Formula, System, Method, Remark, Result
amorphous SiO2 with 4.1 OH/nm², "reaction O-[C3H9Si]* + Ru(acac)2(CO)2 → O-Ru(acac)(CO)2* + [C3H9Si]acac (Ru(acac)2(CO)2 = bis(acetylacetonato)dicarbonylruthenium) at a full inhibitor layer of (dimethylamino)trimethylsilane (bound by SiMe3(NMe2) + H* → SiC3H9* + C2H7N; 2.8 per nm²), less one molecule per cell,, 1.45 nm² cell, gas at 10 Pa", transition-state theory on rev-vdW-DF2//r²SCAN+rVV10, not checked against measurements; a higher saddle may lie on the way; crowded by its periodic images; one patch of a glass that a learned potential made; the slab has a lower form; with estimated vibrations, log10(k/s⁻¹) from the adsorbed state at 250 °C -19.0
w-CoO(0001) with a bridging OH density of 5.7 × 10¹⁴ cm⁻² (Co native oxide model), "reaction O-H* + Ru(tmm)(CO)3 → O-Ru(CO)3(tmm·H)* (Ru(tmm)(CO)3 = tricarbonyl(trimethylenemethane)ruthenium) at a full inhibitor layer of (dimethylamino)trimethylsilane (bound by SiMe3(NMe2) + H* → SiC3H9* + C2H7N; 2.8 per nm²), less one molecule per cell,, 1.40 nm² cell, gas at 10 Pa", transition-state theory on rev-vdW-DF2//r²SCAN+rVV10, not checked against measurements; this method nearly closes the oxide's gap; with estimated vibrations, log10(k/s⁻¹) from the adsorbed state at 250 °C -2.3
"Si-OH/Ge-H-terminated Si0.5Ge0.5(100), every dimer having OH on its Si and H on its Ge, on alternate sides of the row", "reaction Ge-H* + MoOCl4 → Ge-Cl* + MoHOCl3, 1.22 nm² cell, gas at 10 Pa", transition-state theory on optB88-vdW//r²SCAN+rVV10, r2SCAN+rVV10 missed its lab check on sticking probabilities; an electron probably moves on adsorption; one random arrangement of the alloy; with estimated vibrations, log10(k/s⁻¹) from the adsorbed state at 250 °C 2.6
aminated m-HfO2(001) slab carrying bridge-bonded NH2 (3.8 nm⁻²) and bridge-bonded OH (3.8 nm⁻²), "reaction O-H* + Ru(tmm)(CO)3 → O-Ru(CO)3(tmm·H)* (Ru(tmm)(CO)3 = tricarbonyl(trimethylenemethane)ruthenium), 1.06 nm² cell, gas at 10 Pa", transition-state theory on ωB97M-V//r²SCAN+rVV10, "r2SCAN+rVV10 missed its lab check on sticking probabilities; a lower path may exist; a lower, reacted state exists; crowded by its periodic images; the slab has a lower form; with estimated vibrations", log10(k/s⁻¹) from the adsorbed state at 250 °C -12.4
bare ruthenium(0001), "reaction Co(CO)3(NO) → Co(CO)3* + NO*, 1.01 nm² cell, gas at 10 Pa", transition-state theory on rev-vdW-DF2//r²SCAN+rVV10, this method missed its lab check on sticking probabilities; the saddle may be that of another motion, log10(k/s⁻¹) from the adsorbed state at 250 °C 8.9
bare W(110), "reaction Mo(NtBu)2(NMe2)2 → Mo(NtBu)(NMe2)2* + NtBu* (Mo(NtBu)2(NMe2)2 = bis(tert-butylimido)bis(dimethylamido)molybdenum) at a full inhibitor layer of butanethiol (bound by BuSH → C4H9S* + ½ H2; 6.1 per nm²), less one molecule per cell,, 1.48 nm² cell, gas at 10 Pa", transition-state theory on optB88-vdW//r²SCAN+rVV10, "not checked against measurements; a surface atom is drawn up, over an unknown barrier; from a constrained structure, not a true saddle; its electronic state is in doubt; the reference layer relaxed to a lower form; with estimated vibrations", log10(k/s⁻¹) from the adsorbed state at 250 °C -63.2
a-Si3N4 surface bearing 4.3 NH2 groups and 4.3 NH groups per nm², "reaction N-H* + HfCl4 → N-HfCl3* + HCl at a full inhibitor layer of octylphosphonic acid (bound by OctPO3H2 + NH2* → PC8H18O3* + NH3; 4.3 per nm²), less one molecule per cell,, 1.16 nm² cell, gas at 10 Pa", transition-state theory on optB88-vdW//r²SCAN+rVV10, not checked against measurements; its edge-sharing tetrahedra may be unusually reactive; one patch of a glass that a learned potential made; the reference layer relaxed to a lower form; the slab has a lower form; with estimated vibrations, log10(k/s⁻¹) from the adsorbed state at 250 °C -5.3
"disordered RuO2 layer on Ru(0001), with 3.8 OH per nm² (a model of ruthenium's native oxide)", "reaction O-H* + HfCp(OMe)3 → O-Hf(OMe)3* + CpH (HfCp(OMe)3 = (cyclopentadienyl)trimethoxohafnium), 1.57 nm² cell, gas at 10 Pa", transition-state theory on rev-vdW-DF2//r²SCAN+rVV10, this method missed its lab check on sticking probabilities; includes a change of the surface's moments; includes a rearrangement of the surface; its electronic state is in doubt; one patch of a glass that a learned potential made; with estimated vibrations, log10(k/s⁻¹) from the adsorbed state at 250 °C 0.2
bare Cu(111), "reaction Ru(EtCp)2 → Ru(EtCp)* + EtCp* (Ru(EtCp)2 = bis(ethylcyclopentadienyl)ruthenium) at a full inhibitor layer of 1-hexene (bound by BuCHCH2 → C6H11* + ½ H2; 2.7 per nm²), less one molecule per cell,, 1.48 nm² cell, gas at 10 Pa", transition-state theory on rev-vdW-DF2//r²SCAN+rVV10, "not checked against measurements; from a constrained structure, not a true saddle; the inhibitors move aside, over an unknown barrier; with estimated vibrations", log10(k/s⁻¹) from the adsorbed state at 250 °C -4.7
bare molybdenum(110), "reaction MoO2Cl2 → MoOCl2* + O* at a full inhibitor layer of methanesulfonic acid (bound by MeSO3H → CH3SO3* + ½ H2; 5.9 per nm²), 1.54 nm² cell, gas at 10 Pa", transition-state theory on optB88-vdW//r²SCAN+rVV10, "not checked against measurements; an inhibitor lifts off the surface, over an unknown barrier; from a constrained structure, not a true saddle; includes a rearrangement of the surface; the inhibitors move aside, over an unknown barrier; the top may be a constrained point on the way into the layer; with estimated vibrations", log10(k/s⁻¹) from the adsorbed state at 400 °C 1.8; log10(k_−1/s⁻¹) for the reverse step at 400 °C 6.0
GaN(0001) surface terminated by OH on three quarters of the top Ga and by H2O on the remaining quarter, "reaction MoF6 → MoF5* + F*, 1.05 nm² cell, gas at 10 Pa", transition-state theory on optB88-vdW//r²SCAN+rVV10, r2SCAN+rVV10 missed its lab check on sticking probabilities; includes a surface proton's move; other bonds change too; the polar slab has an unscreened field; the saddle may be that of another motion; the slab has a lower form; with estimated vibrations, log10(k/s⁻¹) from the adsorbed state at 250 °C 1.7
bare platinum(111), "reaction Ru(acac)2(CO)2 → Ru(acac)(CO)2* + acac* (Ru(acac)2(CO)2 = bis(acetylacetonato)dicarbonylruthenium), 1.67 nm² cell, gas at 10 Pa", transition-state theory on optB88-vdW//r²SCAN+rVV10, r2SCAN+rVV10 missed its lab check on sticking probabilities; a higher saddle may lie on the way; its electronic state is in doubt; the adsorbed molecule has a nearly broken bond; the saddle may be that of another motion; with estimated vibrations, log10(k/s⁻¹) from the adsorbed state at 250 °C 4.9